Computed values

Q: What does r²SCAN give for ScO2 (C2/m)?
A: The density is 4.04 g/cc, the energy relative to competing phases is 77 meV per atom and the atomisation energy per atom is 6.38 eV atom⁻¹.

Task: estimate the r2SCAN+U result for Cu2MgO4 (Fd-3m).
Answer: density 5.01 g/cc

Task: estimate the r²SCAN result for SnSiO4 (P21).
Answer: density 5.00 g/cc and atomisation energy per atom 5.55 eV atom⁻¹

Task: estimate the r²SCAN result for BaCa2Cd6P6 (P-31m).
Answer: density 5.06 g/cc, energy relative to competing phases 20 meV per atom and atomisation energy per atom 2.92 eV atom⁻¹

Task: estimate the r2SCAN+U result for CuPd4O5 (C2/c).
Answer: density 7.78 g/cc

Task: estimate the r²SCAN result for Y2ZrN3 (P-3m1).
Answer: density 6.33 g/cc, energy relative to competing phases 6 meV per atom, atomisation energy per atom 6.68 eV atom⁻¹ and DOS at EF 0.18 per eV per atom

Task: estimate the r2SCAN+rVV10 result for VMoTe2Cl2 (P3m1).
Answer: density 5.48 g/cc, energy relative to competing phases 9 meV per atom and atomisation energy per atom 4.12 eV atom⁻¹

Task: estimate the r²SCAN result for HfTa2Nb5 (P4/mmm).
Answer: density 11.27 g/cc and DOS at EF 1.47 per eV per atom

Task: estimate the r²SCAN result for CoRuB2 (Cmcm).
Answer: density 8.73 g/cc, energy relative to competing phases 67 meV per atom, atomisation energy per atom 6.11 eV atom⁻¹ and DOS at EF 0.25 per eV per atom

Task: estimate the r2SCAN+rVV10 result for Hg3Mo8Se16 (P-3m1).
Answer: density 7.25 g/cc, energy relative to competing phases 23 meV per atom and atomisation energy per atom 4.11 eV atom⁻¹

Task: estimate the r2SCAN+rVV10 result for Te7S2 (P-3m1).
Answer: density 5.85 g/cc, energy relative to competing phases 94 meV per atom, atomisation energy per atom 2.54 eV atom⁻¹ and DOS at EF 0.05 per eV per atom

Task: estimate the r2SCAN+rVV10 result for matlockite-type BiOI.
Answer: density 7.94 g/cc, energy relative to competing phases -45 meV per atom and atomisation energy per atom 3.38 eV atom⁻¹
When it is measured, the density is 7.92 g/cm³.